formula	symmetry	system	theory	result
trigonal Hf2TiN3	#164	-	PBE	DOS near E_F (about ±0.2 eV) 0.339 states/eV per atom
trigonal Ta2VN3	#143	neutral tantalum vacancy (site 4 of 4), 36-atom cell, chemical potentials of the pure elements	PBE	ΔE_f 4.19 eV